With r2SCAN, we obtain for BaCaPI (R3m) a V/N of 35.0 Å3/atom.
Calculations on WRuIr2 (I4/mmm, no. 139) with r2SCAN yield a DOS within ~0.2 eV of EF of 0.630 states/eV per atom, a mean Fermi speed of 4.776 10⁵ m/s, a free-carrier plasma energy averaged over all directions of 5.867 eV, a Drude plasma frequency for light polarized in the basal plane of 5.472 eV, an ωp ∥ c of 6.587 eV and a directionally averaged resistivity–mean free path product of 8.654 10⁻¹⁶ Ω m².
Calculations on Ba6HfO8 (Fm-3m, no. 225) with OFR2 yield a V/N of 20.2 Å3/atom.
With rVV10, we obtain for BI3 (boron triiodide) (P63/m, no. 176) (pressurized to 2 GPa) (remark: without LO-TO splitting) a highest Γ-point phonon frequency of 662 cm⁻¹.